With r2SCAN+rVV10, for its lowest face, we obtain for La7Bi3N2 [I4/mmm] a surface energy of 0.52 J/m2 and a workfunction ϕ of 2.60 eV.
Calculations on Ba2N [R-3m] with r2SCAN+rVV10, for its lowest face yield a surface energy of 0.38 J/m2 and a workfunction ϕ of 2.44 eV.
Calculations on Sc5Bi4Te [I4/m] with r2SCAN+rVV10, for its lowest face yield a surface energy of 0.62 J/m2 and a workfunction ϕ of 3.87 eV.
With r2SCAN, for its lowest face, we obtain for alpha2-Ti3Ga a surface energy of 2.03 J/m2 and a workfunction ϕ of 4.10 eV.
With r2SCAN, for its lowest face, we obtain for Ti10O13 [C2/m] a surface energy of 1.02 J/m2 and a workfunction ϕ of 2.30 eV.
With r2SCAN, for its lowest face, we obtain for Ti2SnN [P63/mmc] a surface energy of 1.22 J/m2 and a workfunction ϕ of 3.61 eV.
Calculations on Sc2Hf3N4 [P-3m1] with r2SCAN, for its lowest face yield a surface energy of 1.59 J/m2 and a workfunction ϕ of 2.90 eV.
Calculations on Mg6Cd2O [Fm-3m] with r2SCAN+rVV10, for its lowest face yield a surface energy of 0.80 J/m2 and a workfunction ϕ of 4.02 eV.